DFT results

Pb4Te2BrCl3 (space group Cm) / rSCAN (remark: doubtful: it includes the strain energy of another functional's geometry) / enthalpy of mixing ΔH_mix from the R-3m end members Pb2TeBr2 and Pb2TeCl2: 0.742 meV per atom